First-principles data

[DFT-r2SCAN] cubic HfZn3 [No. 221]: density ρ = 9.735 g/cm³, average nearest-neighbor distance = 2.827 Å, lattice constant a = 3.998 Å, average distance from the Hf site to its 12 nearest neighbors = 2.827 Å
[DFT-PBEsol] Ti3Mn2Fe [P4/mmm]: density ρ = 6.773 g/cm³, average nearest-neighbor distance = 2.541 Å, lattice constant a = 2.933 Å, cell parameter along the c axis = 8.816 Å, average distance from the Ti site to its 8 nearest neighbors = 2.542 Å